Calculated properties

formula; system; method; remark; ΔG of the reactant complex vs. separated reactants (25 °C) [kJ mol⁻¹]; G(TS1) − G(separated reactants) for Si–O formation at 25 °C [kJ mol⁻¹]; ΔG for forming the first intermediate, an adduct, from the separate reactants at 25 °C [kJ mol⁻¹]; G_rel of the 2nd TS (H transfer, 25 °C, reference: reactants at infinite separation) [kJ mol⁻¹]; G_rel of intermediate 2 (adduct, 25 °C, reference: reactants at infinite separation) [kJ mol⁻¹]; G_rel of the 3rd TS (H transfer, T = 25 °C, zero at separated reactants) [kJ mol⁻¹]
water attack facilitated by H3PO4(aq) on the SiN_x model cluster SiF3-NHSi(NH2)3 with rupture of the Si–N bond; plus 3 explicit H2O, etchant conc. 1 M, proceeding associatively; LC-ωPBE-D3(BJ)/SMD//B3LYP-D4; this method missed its lab check; -8.7; 6.0; -11.8; -8.5; -54.4; -32.8